[optB88-vdW//rev-vdW-DF2] SiH2I2/HfSi(210) adsorption system (Si-terminated surface, crystal axes chosen so that b < c < a) (remark: the same calculation in rev-vdW-DF2 missed its lab check; some starts fell apart, so it may be short-lived): adsorption energy (negative if bound) = -2.00 eV, formation energy (against HI(g), SiH4(g) and H2(g)) = -3.37 eV
[HSE06-D3//r²SCAN+rVV10] Hf(NMe2)4 adsorbed on hydroxylated monoclinic ZrO2(-111), with 4.5 bridging OH per nm², intact molecule, surface coverage 0.75 nm^-2 (remark: not checked against measurements; a bond of the surface opens): adsorption energy (negative if bound) = -3.18 eV
[vdW-DF2] Pt(MeCp)Me3 adsorbed on TiN(111), with a full layer of NH in the places of the next N, intact molecule, surface coverage 1.08 nm^-2 (remark: not checked against measurements; an idealized termination): adsorption energy (negative if bound) = -0.63 eV
[RPBE-D3//r²SCAN+rVV10] SiMe3Cl adsorbed on GaN(0001), with NH2 on three in four of the top Ga atoms and NH3 on the rest, coverage 0.95 per nm², intact (remark: not checked against measurements; the slab has an unscreened polarization field): adsorption energy (negative if bound) = -0.42 eV